{"formula": "orthorhombic ScCu2Au2Sn", "sg": "Imm2, #44", "xc": "r2SCAN", "remark": "doubtful: the cell and its end members may not have kept one structure", "enthalpy of mixing ΔH_mix from the F-43m end members ScCu4Sn and ScAu4Sn [meV per atom]": -46.61}